Simulation summary

MgZn2Se3 [P-4m2] by hybrid DFT (HSE06) → calculated bandgap energy 2.71 eV
Cu3O [P6322] by MACE-MPA-0 (machine-learned potential) → atomic volume 11.5 Å^3/atom
MgCd2ZnO4 [R3m] by DFT (r2SCAN) → unit-cell edge length a 3.368 Å, c 34.05 Å, D_calc 5.637 g/cm³, average nearest-neighbor distance 2.039 Å
CsRbAuBi [Ama2] by DFT (PBEsol) (remark: doubtful) → relative permittivity εr (electronic contribution, averaged over directions) 8.435, mean long-wavelength refractive index 2.904
LaCo2B2 [I4/mmm], 3 GPa by r2SCAN+SOC → density of states N(E) averaged over approximately EF ± 0.2 eV 0.403 states/eV per atom
BaSrCuO2Se [I4/mmm] by DFT (r2SCAN) → atomic volume 19.0 Å^3/atom
Na2KPS4 [I-42m] by r2SCAN+SOC → electron effective mass m* 0.71 m0
V3C2N [Immm], +1.5% equibiaxial strain in (001) by hybrid DFT (HSE06) (remark: without LO-TO splitting) → top zone-centre optical mode 707 1/cm
Na3H2At [I4/mmm], -1% biaxial strain in the (001) plane by MS-PBEl → atomic volume 21.9 Å^3/atom
B2 NiAl [Pm-3m], +2.25% [001]/[110] shear strain by DFT (r2SCAN) (remark: without LO-TO splitting) → top zone-centre optical mode 325 1/cm
TiAuAg2 [I4/mmm], with the lattice vectors of ScAuAg2 by DFT (LDA) → calculated bandgap energy 0.00 eV
CdTl4Sb4S [R3m] by DFT (PBEsol) → lowest zone-center optical phonon frequency (negative if imaginary) 17.61 1/cm